DFT results

LuScCr4Si4 in P2_1/m, monoclinic; r²SCAN; largest atomic magnetic moment 2.77 μB; magnetic polarization J 0.00 T; absolute spin polarisation at the Fermi level 0.00 %; ferromagnetic stabilization energy relative to the lowest competing magnetic order -133 meV per magnetic atom
Mn2Fe5GaN8 in I4/mmm, tetragonal; r²SCAN; largest atomic magnetic moment 3.67 μB; magnetic polarization J 0.23 T; absolute spin polarisation at the Fermi level 58 %; ferromagnetic stabilization energy relative to the lowest competing magnetic order -77 meV per magnetic atom
Li2FeO3 in C2/m, monoclinic; HSE; largest atomic magnetic moment 3.17 μB; magnetic polarization J 0.00 T; ferromagnetic stabilization energy relative to the lowest competing magnetic order -61 meV per magnetic atom
Co4GeSi in P3m1; r²SCAN; largest atomic magnetic moment 1.61 μB; magnetic polarization J 0.80 T; absolute spin polarisation at the Fermi level 30 %; ferromagnetic stabilization energy relative to the lowest competing magnetic order 49 meV per magnetic atom
Na8LiV4Mn3H24 in Pm-3m; r²SCAN+rVV10; largest atomic magnetic moment 3.33 μB; magnetic polarization J 0.57 T; absolute spin polarisation at the Fermi level 100 %; ferromagnetic stabilization energy relative to the lowest competing magnetic order -80 meV per magnetic atom
Cu3TeS in Im-3, cubic; r²SCAN (remark: the magnetic order is undecided); largest atomic magnetic moment 0.06 μB; magnetic polarization J 0.02 T; absolute spin polarisation at the Fermi level 1 %
MnTe in P-3m1, trigonal; r²SCAN+rVV10; largest atomic magnetic moment 4.26 μB; magnetic polarization J 0.00 T; ferromagnetic stabilization energy relative to the lowest competing magnetic order -243.6 meV per magnetic atom [observed: MnTe (NiAs type, P63/mmc): ordered moment = 5 μB (for Mn)]
ordered W0.5Mo1.5N3 in R3, rhombohedral; r²SCAN (remark: the magnetic order is undecided); largest atomic magnetic moment 0.39 μB; magnetic polarization J 0.00 T; absolute spin polarisation at the Fermi level 0.00 %; ferromagnetic stabilization energy relative to the lowest competing magnetic order -3 meV per magnetic atom
BaMnSc2S5 in Cmcm; r²SCAN+U+rVV10; largest atomic magnetic moment 4.34 μB; magnetic polarization J 0.00 T; ferromagnetic stabilization energy relative to the lowest competing magnetic order -4 meV per magnetic atom
Lu3O4 in Pnma, orthorhombic; r²SCAN; largest atomic magnetic moment 0.09 μB; magnetic polarization J 0.00 T
Mn2Fe3Ge3 in Cmcm; r²SCAN (remark: the magnetic order is undecided); largest atomic magnetic moment 3.47 μB; magnetic polarization J 1.46 T; absolute spin polarisation at the Fermi level 34 %; ferromagnetic stabilization energy relative to the lowest competing magnetic order 2 meV per magnetic atom
FeRhO3 in R-3, rhombohedral; r²SCAN+U; largest atomic magnetic moment 3.87 μB; magnetic polarization J 0.00 T; ferromagnetic stabilization energy relative to the lowest competing magnetic order -23 meV per magnetic atom
LiFeSe2 in P1, triclinic; r²SCAN+rVV10; largest atomic magnetic moment 3.49 μB; magnetic polarization J 0.00 T; ferromagnetic stabilization energy relative to the lowest competing magnetic order -415 meV per magnetic atom
NaBa2Fe3O7 in P-42_1m, tetragonal; r²SCAN+U; largest atomic magnetic moment 3.76 μB; magnetic polarization J 0.00 T; ferromagnetic stabilization energy relative to the lowest competing magnetic order -145 meV per magnetic atom
CsFe3Ti3F22 in P1, triclinic; r²SCAN+U (remark: the magnetic order is undecided); largest atomic magnetic moment 4.07 μB; magnetic polarization J 0.12 T; ferromagnetic stabilization energy relative to the lowest competing magnetic order -48 meV per magnetic atom
Fe11O16 in P2/m, monoclinic; r²SCAN+U; largest atomic magnetic moment 3.97 μB; magnetic polarization J 0.56 T; ferromagnetic stabilization energy relative to the lowest competing magnetic order -249 meV per magnetic atom